DFT results

BaCu2P4 in Fddd, As substituting for P, 1 in 24 by r2SCAN meta-GGA => lattice parameter along the a axis 5.452 Å, lattice constant b 10.22 Å, c 19.00 Å, mean distance between the dopant and its 4 nearest neighbours 2.411 Å, lattice volume change on a per-atom basis 0.736 %
Sr3Ga3N5 in P-1 by HSE06 hybrid DFT => lattice parameter along the a axis 5.925 Å, lattice constant b 7.195 Å, c 8.675 Å
Ba₃SrNb₂O₉ in P3̄m1, O-site C (6-fold site), substituted fraction x = 1/18 by r2SCAN meta-GGA => lattice parameter along the a axis 6.004 Å, c 7.601 Å, mean distance between the dopant and its 2 nearest neighbours 2.311 Å, lattice volume change on a per-atom basis 1.376 %
Na₃TlI₄ in Cmmm by r2SCAN meta-GGA => lattice parameter along the a axis 9.439 Å, lattice constant b 13.28 Å, c 4.656 Å
Co₂RhNi₂Al₅ in Amm2 by r2SCAN meta-GGA => lattice parameter along the a axis 2.846 Å, lattice constant b 4.085 Å, c 20.45 Å, density ρ 6.607 g/cm^3, average nearest-neighbor distance ⟨dNN⟩ 2.462 Å, average distance from Ni to its 8 nearest neighbors 2.490 Å
Ca6Pt5Au in Immm by r2SCAN meta-GGA => lattice parameter along the a axis 4.932 Å, lattice constant b 6.983 Å, c 14.81 Å, density ρ 9.202 g/cm^3, average nearest-neighbor distance ⟨dNN⟩ 3.001 Å, minimum interatomic distance 2.989 Å
Ga₃BP₄ in Pmm2 by r2SCAN meta-GGA => lattice parameter along the a axis 3.671 Å, lattice constant b 7.392 Å, c 5.260 Å, density ρ 4.001 g/cm^3, average nearest-neighbor distance ⟨dNN⟩ 2.174 Å, average distance from Ga to its 4 nearest neighbors 2.337 Å
Ba2HgO2Br2 in C2/m, S substituting for Br, 1 in 8 by HSE06 hybrid DFT => lattice parameter along the a axis 12.22 Å, lattice constant b 4.292 Å, c 8.361 Å, mean distance between the dopant and its 18 nearest neighbours 3.886 Å, lattice volume change on a per-atom basis -0.147 %
Pd₅ZnBi in P4/mmm, Bi-site Sb, substituted fraction x = 1/4 by r2SCAN meta-GGA => lattice parameter along the a axis 3.957 Å, c 7.557 Å, mean distance between the dopant and its 8 nearest neighbours 2.705 Å, lattice volume change on a per-atom basis -0.831 %
LiBiO₃ in R3c by r2SCAN meta-GGA => lattice parameter along the a axis 5.310 Å, c 14.24 Å
TiNb2Cu in P4mm by r2SCAN meta-GGA => lattice parameter along the a axis 3.289 Å, c 5.979 Å, density ρ 7.630 g/cm^3, average nearest-neighbor distance ⟨dNN⟩ 2.753 Å, minimum interatomic distance 2.736 Å
beta-SrSi2 in I41/amd, Ba substituting for Sr, 1 in 10 by r2SCAN meta-GGA => lattice parameter along the a axis 4.471 Å, c 13.86 Å, mean distance between the dopant and its 12 nearest neighbours 3.354 Å, lattice volume change on a per-atom basis 1.355 %
Ba2RhPdGa in P4/nmm by r2SCAN meta-GGA => lattice parameter along the a axis 4.493 Å, c 14.86 Å
Mg₂Cd₅S₅Se₂ in Cm, S-site Cl (site 5 of 5), doped with 10% chlorine by r2SCAN meta-GGA => lattice parameter along the a axis 13.89 Å, lattice constant b 4.201 Å, c 12.55 Å, mean distance between the dopant and its 4 nearest neighbours 2.748 Å, lattice volume change on a per-atom basis 2.142 %
WAlO₄ in C2/m, Al-site Be, substituted fraction x = 1/6 by r2SCAN meta-GGA => lattice parameter along the a axis 9.125 Å, lattice constant b 5.744 Å, c 4.567 Å, mean distance between the dopant and its 6 nearest neighbours 2.039 Å, lattice volume change on a per-atom basis 0.719 %
WTiMo₂S₈ in Pmm2, Mo-site Sb (site 2 of 2), substituted fraction x = 1/4 by r2SCAN+D3(BJ) => lattice parameter along the a axis 3.289 Å, lattice constant b 12.21 Å, c 5.610 Å, mean distance between the dopant and its 6 nearest neighbours 2.538 Å, lattice volume change on a per-atom basis 3.881 %